hybrid DFT (HSE06) run on Cs2HgTeS in Pmc2_1, #26 (remark: doubtful: it includes the strain energy of another functional's geometry) finished: excess enthalpy over a mechanical mixture of Pbam Cs2HgS2 and Pbam Cs2HgTe2 = 13.62 meV per atom